AgMg2GaO4 in I-42m, +2.25% shear strain between [001] and [100] by HSE06 (remark: without LO-TO splitting) -> ω<sub>max</sub>(Γ) 657 cm^-1
GaAsO<sub>4</sub> in Cmmm by PET-OMAD-S (machine-learned potential) -> polycrystalline shear modulus in the Voigt-Reuss-Hill approximation 105.9 GPa, VRH Young's modulus 268.4 GPa, ν<sub>VRH</sub> 0.268, speed of sound (longitudinal, polycrystalline) 7.535 km s⁻¹, transverse acoustic velocity v<sub>T</sub> in polycrystalline form 4.243 km s⁻¹, Debye temperature from elastic constants 656.3 K